compound, space group, case, functional, remark, highest phonon wavenumber at q = 0 (without LO–TO splitting) [cm^-1]
tetragonal Au2In2BiSb, No. 115, "(001) biaxial strain, ε_∥ = +3%, ε_⊥ = 0", r2SCAN meta-GGA, without LO-TO splitting, 114